formula  symmetry  theory  result
CsRbPo4  P4/mmm  r²SCAN+rVV10  ωp 6.54 eV; rms band velocity at the Fermi level 15.5 ×10⁵ m/s; ρ·λ 19.1 ×10⁻¹⁶ Ω m²; lowest Drude plasma frequency 0.47 eV; maximum Drude plasma frequency 8.01 eV; resistivity–mean free path product along the best axis 12.9 ×10⁻¹⁶ Ω m²
hexagonal AgAu6Sn  P-6m2  r2SCAN meta-GGA  ωp 6.24 eV; rms band velocity at the Fermi level 10.3 ×10⁵ m/s; ρ·λ 14.0 ×10⁻¹⁶ Ω m²; lowest Drude plasma frequency 5.88 eV; maximum Drude plasma frequency 6.92 eV; resistivity–mean free path product along the best axis 11.2 ×10⁻¹⁶ Ω m²
rhombohedral La7NBr12  R-3  r²SCAN+rVV10  ωp 0.84 eV; rms band velocity at the Fermi level 1.56 ×10⁵ m/s; ρ·λ 126 ×10⁻¹⁶ Ω m²; lowest Drude plasma frequency 0.55 eV; maximum Drude plasma frequency 1.22 eV; resistivity–mean free path product along the best axis 68.4 ×10⁻¹⁶ Ω m²
orthorhombic Sc2Pd3Cu3  Pmmm  r2SCAN meta-GGA  ωp 3.81 eV; rms band velocity at the Fermi level 3.85 ×10⁵ m/s; ρ·λ 15.4 ×10⁻¹⁶ Ω m²; lowest Drude plasma frequency 3.10 eV; maximum Drude plasma frequency 4.26 eV; resistivity–mean free path product along the best axis 12.3 ×10⁻¹⁶ Ω m²
orthorhombic Rh2IrO6  Pnnm  r2SCAN meta-GGA  ωp 2.23 eV; rms band velocity at the Fermi level 1.99 ×10⁵ m/s; ρ·λ 21.2 ×10⁻¹⁶ Ω m²; lowest Drude plasma frequency 1.32 eV; maximum Drude plasma frequency 3.32 eV; resistivity–mean free path product along the best axis 10.2 ×10⁻¹⁶ Ω m²
Cr3RhN  Pm-3m  r2SCAN meta-GGA  ωp 3.22 eV; rms band velocity at the Fermi level 2.58 ×10⁵ m/s; ρ·λ 13.6 ×10⁻¹⁶ Ω m²
hexagonal V2CSe  P6_3/mmc  r2SCAN meta-GGA  ωp 3.11 eV; rms band velocity at the Fermi level 2.69 ×10⁵ m/s; ρ·λ 14.6 ×10⁻¹⁶ Ω m²; lowest Drude plasma frequency 2.17 eV; maximum Drude plasma frequency 3.49 eV; resistivity–mean free path product along the best axis 11.2 ×10⁻¹⁶ Ω m²
orthorhombic La6IrAg5  Cmmm  r2SCAN meta-GGA  ωp 3.46 eV; rms band velocity at the Fermi level 3.75 ×10⁵ m/s; ρ·λ 16.5 ×10⁻¹⁶ Ω m²; lowest Drude plasma frequency 2.92 eV; maximum Drude plasma frequency 3.83 eV; resistivity–mean free path product along the best axis 13.9 ×10⁻¹⁶ Ω m²